DFT results

otherwise hydrogen-saturated 2×1 silicon (001) surface, band of the bend of SiH bonded to Cl and two Si (the higher in wavenumber of 2 such; one mode per cell) at the reacting site before the step Cl* + H* → HCl(g) (with both atoms from the first of two neighbouring top atoms that aren't dimerised (SiH-Cl and SiH-H); each site atom also has an outer H), 2.4 nm² surface cell by rev-vdW-DF2 → harmonic wavenumber 736 cm-1
single Sb atom adsorbed at a close-packed step of Mo(110) by RPBE (remark: not checked against measurements) → adsorption energy at the step's foot, from the free atom (negative if bound) -4.533 eV